{"compound": "cyclo[CH2CH2CH2CH2CH2CH2] adsorbed on the mixed Si/Ti termination of C54-TiSi2(131), axes labelled a < b < c", "method": "rev-vdW-DF2", "minimum bond length from adsorbed-species carbon to surface titanium [Å]": 2.60, "minimum bond length from adsorbed-species hydrogen to surface titanium [Å]": 2.06, "intramolecular C–C bond length of the adsorbed species [Å]": 1.53}
{"compound": "SiH3(NiPr2) adsorbed on bare Ti-terminated TiN(111)", "system": "associative (non-dissociative) adsorption at 1.08 nm⁻²", "method": "r²SCAN+rVV10", "remark": "the slab's magnetism is unchecked; the slab's magnetism is probably much exaggerated; at best metastable, as a reacted form is lower in r2SCAN+rVV10", "min. d(C–Ti), adsorbate C to surface Ti [Å]": 2.66, "min. d(Si–Ti), adsorbate Si to surface Ti [Å]": 2.51, "min. d(N–Ti), adsorbate N to surface Ti [Å]": 2.40, "min. d(H–Ti), adsorbate H to surface Ti [Å]": 1.83, "largest change in Si-H bond length on adsorption [Å]": 0.228, "largest change in Si-N bond length on adsorption [Å]": 0.152}